With r2SCAN on r2SCAN+rVV10 geometries, we obtain for a C atom (bonded to 3 C and Hf; one of 2 alike) of intact adsorbed Hf(MeCp)2Me(OMe) on Ru(0001) surface with a 1/4 ML p(2×2) oxygen adlayer in hcp hollow sites (coverage = 0.57/nm2) (remark: at best metastable, as a reacted form is lower) a net Bader charge of the carbon atom in the ground state of -0.14 e, a Bader charge on core-ionised C, counting the hole's positive charge of -1.25 e and a screening electrons gained by the adsorbate with the core hole (Bader count, which overstates charge transfer) of 0.49.

With r2SCAN on r2SCAN+rVV10 geometries, we obtain for a C atom (in C6H19AlN3; bonded to 3 H and N; C-N 1.48 Å; one of 2 alike) of reacted Al(NMe2)3 (turned into C6H19AlN3 (with H from the slab, on O)) on Si(100)-2×1 surface saturated with H–Si–Si–OH dimers, all oriented the same way within a row (coverage = 0.85/nm2) (remark: the surface is metastable, as it has a lower form; other products may be lower) a net Bader charge of the carbon atom in the ground state of 0.31 e, a Bader charge on core-ionised C, counting the hole's positive charge of -0.81 e, a screening electrons gained by the adsorbate with the core hole (Bader count, which overstates charge transfer) of 0.08 and a range of initial-state C 1s core-level shifts among like atoms (max − min) of 0.31 eV.

Calculations on a surface C atom (bonded to 3 H, and to O of the adsorbate; level with the adsorbate-free surface's top heavy atom) beside reacted O3 (turned into CH3O3 (with CH3 from the slab, on Si)) on amorphous SiO₂ surface with OSiMe3 and OH densities of 2.1 and 2.1 nm⁻², respectively (coverage = 0.69/nm2) with r2SCAN on r2SCAN+rVV10 geometries (remark: one small patch, and a learned potential made the glass; the surface is metastable, as it has a lower form; other products may be lower) yield a net Bader charge of the carbon atom in the ground state of 0.52 e and a Bader charge on core-ionised C, counting the hole's positive charge of -0.61 e.

With r2SCAN on r2SCAN+rVV10 geometries, we obtain for a C atom (in C5H7O2; bonded to O and 2 C; one of 2 alike) of reacted acetylacetone (enol) (split into C5H7O2 (on La) and H (on O)) on hydroxylated hexagonal La₂O₃(0001) (10.0 OH/nm²) (coverage = 0.83/nm2) (remark: one of several forms of this termination; the surface is metastable, as it has a lower form; other products may be lower; a little less sure, as it converged slowly) a Bader charge on core-ionised C, counting the hole's positive charge of -0.32 e and a screening electrons gained by the adsorbate with the core hole (Bader count, which overstates charge transfer) of 0.15.